First-principles data

Formula	Functional	Remark	Result
molybdenum atom replacing platinum in a free-standing 1T-PtSe2 monolayer	rev-vdW-DF2	not checked against measurements	formation energy when neutral (from bcc Mo and fcc Pt) 0.94 eV
Nb on W's site in free-standing monolayer 2H-WSe2	HSE06 hybrid DFT	depends on the cell's size; a lower bound, as the guest's own compounds aren't counted; not checked against measurements	formation energy of the neutral defect under W-rich conditions, with μ_Nb referenced to bcc Nb -0.88 eV; formation energy of the neutral defect under Se-rich conditions, with μ_Nb referenced to bcc Nb -2.82 eV